formula, space group, case, functional, result
HfPd2Zn, P63/mmc, -, LAK, DOS within ~0.2 eV of EF 0.505 states/eV per atom
In4AlN2As3, R3m, -, MS1, DOS within ~0.2 eV of EF 0.124 states/eV per atom
delta-AuSn, P63/mmc, "uniaxially strained by +3% along [1-100], zero transverse strain", GGA-PBEsol, "DOS within ~0.2 eV of EF 0.338 states/eV per atom; ⟨vF⟩ 11.26 10⁵ m/s; strain energy per atom 6.651 meV per atom; σ (uniaxial, tension positive) 3.074 GPa"
Sr2MgZn, P4/mmm, -, MN15-L, DOS within ~0.2 eV of EF 0.863 states/eV per atom; ⟨vF⟩ 3.964 10⁵ m/s